When Al3 Ga1 O6 [R3, no. 146] is calculated with HSE06 hybrid DFT (remark: or more), the smallest HSE06 direct gap between the first and second conduction bands near the band edge is 3 eV.